DFT results

compound & symmetry & functional & Curie temperature T$_{C}$ [K] & magnetic transition temperature (MFA) [K] & Weiss temperature θ$_{W}$ [K] & magnon bandwidth [meV] & quadratic spin-wave dispersion coefficient [meV Å²] & micromagnetic exchange stiffness [pJ/m] \\
\hline
Cr$_{2}$AsO$_{6}$ & P4$_{2}$/mnm & r2SCAN meta-GGA & 153 & 235 & 235 & 95 & 87 & 2.1 \\